First-principles data

isolated slab with 7 metal-atom layers built from bulk ferroelectric Pca21 HfO2 in the (011) orientation, bulk P ∥ c, clean slab by one-shot HSE06 on r²SCAN+rVV10 orbitals and geometries (remark: this method missed its lab check; it may have no barrier to the lower form; only metastable; the k-mesh can miss a band edge) => E_vac − E_VBM(bulk) at the positive polar surface 6.15 eV, ionisation energy I from bulk Ev at the surface with negative bound charge 8.21 eV
isolated slab with 6 metal-atom layers built from bulk ferroelectric Pca21 ZrO2 in the (001) orientation, polar axis [001], positive face: F⁻ added, negative face: O → F, 1 each per 27 Å² by one-shot HSE06 on r²SCAN+rVV10 orbitals and geometries (remark: not checked against measurements; the k-mesh can miss a band edge) => ionization energy I at the face with positive polarization charge 7.01 eV, ionization energy (IE) at the face with negative polarization charge 8.08 eV, E_vac − E_CBM at the positive polar face 2.24 eV, electron affinity χ of the negatively poled surface 3.31 eV, calculated energy gap (counting any surface states) 4.77 eV
a free-standing (-101) film of 8 cation layers cut from monoclinic (P21/c) Hf0.5Zr0.5O2, Hf and Zr in alternate planes, with 3 NH3 taken up on each face per 35 Å² cell by r²SCAN+rVV10 (remark: the same calculation in HSE06 missed its lab check; some molecules are loosely bound and turn easily; sensitive to the arrangement of H; the k-mesh can miss a band edge) => ionization energy from the bulk VBM averaged over both surfaces 4.86 eV